| compound | symmetry | case | functional | remark | result |
|---|---|---|---|---|---|
| Fe$_6$Ba$_2$O$_{11}$ | Pnnm | - | r2SCAN+U | - | incompressibility 99 GPa |
| Ni$_2$La$_2$O$_5$ | C2/c | (011) slab | DFT-r2SCAN | perhaps lowered by a distortion | surface formation energy 1.24 J m-2 |